Simulation summary

We ran r²SCAN+rVV10 on EuAtCl in Pnma and found that its enthalpy of formation is -2.2 eV atom⁻¹.
When tetragonal Sn5Sb4Se in I4/mmm, tetragonal is calculated with r²SCAN+rVV10, the DOS(EF) is 0.38 per eV per atom.
We ran r2SCAN on Rb2PbHgCl6 in R-3 and found that its Eg (r2SCAN, no SOC) is 2.01 eV.
We ran r²SCAN+U on monoclinic Mn2CaSbO4 in C2/c, monoclinic and found that its G-modulus is 41.9 GPa, its Young's modulus of elasticity is 112 GPa, its transverse contraction ratio is 0.34, its density ρ is 5.20 g/cm³, its modulus of hydrostatic compression is 109 GPa and its elastic anisotropy (universal index) is 1.9.
When tetragonal GaLa2Te in P4/mmm, tetragonal is calculated with r²SCAN+rVV10, the unscreened Drude plasma energy is 3.18 eV, the lowest principal unscreened plasma frequency is 2.93 eV, the lowest plasmon energy is 11.40 eV, the solar absorptance αs (opaque) is 53 %, the visible transmittance T_vis at a film thickness of 10 nm is 45 % and the width of the photon-energy range with hyperbolic dispersion is 0.00 eV.
We ran r2SCAN on Ca3Zn2Ga in P4/mmm and found that its average Bader volume of Ca is 15.2 Å^3, its average Bader volume of Zn is 32.9 Å^3 and its average Bader volume of Ga is 34.6 Å^3.
When triclinic V4OF11 in P1, triclinic is calculated with r²SCAN+U, the E above hull is 0.0 meV atom⁻¹ and the density ρ is 3.55 g/cm³.
When tetragonal IrRhCaAs2 in I-4m2, tetragonal is calculated with r2SCAN, the DOS(EF) is 0.38 per eV per atom.
We ran r2SCAN on monoclinic RhCa2SrO6 in P21/c, monoclinic and found that its magnetization M is 0.0 μ_B/atom.
When tetragonal Al4AuCu3La2 in P-4m2, tetragonal is calculated with r2SCAN, the average Bader volume of La is 22.2 Å^3, the average Bader volume of Cu is 23.1 Å^3, the average Bader volume of Au is 29.3 Å^3 and the average Bader volume of Al is 12.3 Å^3.
We ran r²SCAN with spin–orbit coupling on hexagonal SrNiO3 (strontium nickelate) in P63mc, hexagonal and found that its valence-band spin splitting is 0.00 meV and its energy separation of the spin-split conduction bands is 0.00 meV.
We ran r2SCAN on tetragonal Pt5PdP in P4/mmm, tetragonal and found that its perceptual lightness L* is 81, its CIE a* is -1, its b* is 5 and its CIELAB chroma C* is 5.
We ran r²SCAN with spin–orbit coupling on trigonal FrScSe2O8 in P-3, trigonal and found that its valence-band spin splitting is 0.00 meV, its VB spin-splitting coefficient α is 0.00 eV Å, its energy separation of the spin-split conduction bands is 0.00 meV and its conduction-band spin-splitting constant α is 0.00 eV Å.
When 87R-SiC in R3m is calculated with r²SCAN shifted to the HSE06 gap, the energy at which direct absorption first reaches 1 per micrometre is 4.63 eV, the computed offset of the absorption onset above the band gap is 1.74 eV, the energy at which direct absorption first reaches 10 per micrometre is 5.42 eV, the direct absorption coefficient at 589 nm is 0.00 per μm and the ideal solar cell efficiency for a 0.5 μm thick absorber with direct absorption only is 0.0 %.
When tetragonal Ca5SbP2 in I4/mcm, tetragonal is calculated with r²SCAN+rVV10 shifted to the HSE06 gap, the no(589 nm) is 3.21 and the n (E ∥ c, λ = 589 nm) is 3.36.
We ran r2SCAN on AgZn3Ga4 in C2/m and found that its mean atomic volume is 17 Å³ per atom.
When Rh2O3 in Pbcn is calculated with r2SCAN, the electric field gradient Vzz at Rh is -2.96 ×10²¹ V/m² and the asymmetry parameter of the electric field gradient at Rh is 0.92.
When SrCoRuP2 in I-4m2 is calculated with r2SCAN, the bulk modulus is 102 GPa.
We ran r2SCAN on tetragonal In4IrRh3 in P4/mmm, tetragonal and found that its mean atomic volume is 17 Å³ per atom.
We ran r2SCAN on KAl2VO6 in C2/c and found that its electron band mass is 13.00 m_e.
When tetragonal AuPd9Ti2 in P4/mmm, tetragonal is calculated with r2SCAN, the average Bader volume of Ti is 9.5 Å^3, the average Bader volume of Pd is 16.0 Å^3 and the average Bader volume of Au is 17.8 Å^3.
When rhombohedral PdRh2Sc4 in R-3m, rhombohedral is calculated with r2SCAN, the worst-axis ρ0λ is 15.1 ×10⁻¹⁶ Ω m².
We ran r2SCAN on monoclinic Ga4Y3La2 in P21/c, monoclinic and found that its C44 is 41.2 GPa, its C55 is 40.5 GPa, its C66 is 44.0 GPa, its C15 is -5.2 GPa, its C25 is 1.2 GPa and its C35 is 0.1 GPa.
When hexagonal Bi5YLa3 in P63/mcm, hexagonal is calculated with r²SCAN+rVV10, the La 5d orbital occupancy per atom is 2.0, the La 4f orbital occupancy per atom is 0.2, the centre of gravity of the occupied La 4f states with respect to the Fermi energy is -1.11 eV, the Y 4d orbital occupancy per atom is 2.1, the Bi 6s orbital occupancy per atom is 1.7 and the centre of gravity of the occupied Bi 6s states with respect to the Fermi energy is -10.51 eV.
When rhombohedral Co3FeMg2 in R-3m, rhombohedral is calculated with r2SCAN, the average Bader volume of Mg is 5.7 Å^3, the average Bader volume of Fe is 16.8 Å^3 and the average Bader volume of Co is 17.7 Å^3.
When tetragonal Ga2Co5Ti in I4/mmm, tetragonal is calculated with r2SCAN, the unscreened Drude plasma energy is 4.23 eV, the lowest principal unscreened plasma frequency is 2.75 eV, the lowest plasmon energy is 16.31 eV, the solar absorptance αs (opaque) is 43 %, the visible transmittance T_vis at a film thickness of 10 nm is 19 % and the width of the photon-energy range with hyperbolic dispersion is 0.00 eV.
We ran r²SCAN+U on monoclinic Co2Sr2O5 in Cm, monoclinic and found that its enthalpy of formation is -2.1 eV atom⁻¹.
When cubic Zn3KRb4F12 in Im-3m, cubic is calculated with r2SCAN, the μ_0M_s is 0.038 T and the Fermi-level spin polarization is -100 %.
We ran r²SCAN+U on tetragonal FeCdCaF6 in P42nm, tetragonal and found that its iron site moment is 3.48 μ_B.
When monoclinic PuYBr6 in C2, monoclinic is calculated with r²SCAN+rVV10, the minimum Y–Br interatomic distance is 2.79 Å and the minimum Pu–Br interatomic distance is 2.87 Å.
When tetragonal Mn4CrV5 in P4/mmm, tetragonal is calculated with r2SCAN, the fractional change in magnetic moment per fractional change in volume is 2.46 and the modulus of hydrostatic compression is 97.5 GPa.
When HfMoN in P4/nmm is calculated with r2SCAN, the unscreened Drude plasma energy is 4.97 eV, the lowest principal unscreened plasma frequency is 4.40 eV, the lowest plasmon energy is 23.14 eV, the solar absorptance αs (opaque) is 50 %, the visible transmittance T_vis at a film thickness of 10 nm is 35 % and the width of the photon-energy range with hyperbolic dispersion is 0.00 eV.